Calculated properties

[DFT-r2SCAN] ScMn2Si2 in Pbcm: volume = 14.3 Å³ per atom